Simulation summary

PbNb2V2O11 in R-3m by DD-RSH-CAM -> strong-absorption edge at α = 10 × 10⁴ cm⁻¹ 5.225 eV, power reflection coefficient at 589 nm 12.69 %, 589 nm refractive index 2.107, extinction coefficient κ (λ = 589 nm) 0.000, 193 nm refractive index 2.890, extinction coefficient κ (λ = 193 nm) 1.302
CsRbI<sub>2</sub>Cl<sub>12</sub> in R-3m, #166 by DFT-HSE06 -> strong-absorption edge at α = 10 × 10⁴ cm⁻¹ 3.088 eV, power reflection coefficient at 589 nm 13.95 %, 589 nm refractive index 2.192, extinction coefficient κ (λ = 589 nm) 0.000, 193 nm refractive index 0.880, extinction coefficient κ (λ = 193 nm) 1.810